hybrid DFT (HSE06) gives a Si monovacancy in the vicinity of the Si0.5Ge0.5(001)/SiO2 interface with Si0.5Ge0.5 biaxially strained to the Si lattice parameter (z = 7.9 Å into Si0.5Ge0.5, with z = 0 at interface 1, site surrounded by 2 Ge and 2 Si nearest neighbours) (remark: one site in one model; this method missed its lab check) an effective correlation energy U (charge -1) of 0.25 eV.
TASK predicts that interstitial N near the interface of amorphous HfO2 on amorphous InGaZn4O7 (0.6 Å into the amorphous HfO2 from interface 2, bonded to 3 O at charge +5, bonded to 1 Hf + 1 In + 1 O + 1 Zn at charge -1) (remark: one site in one model; includes a wider rearrangement of the stack; the defect moves or rebonds away from this site; not converged with the cell's size; the same calculation in HSE06 missed its lab check) has an effective correlation energy U (charge 0) of -0.46 eV.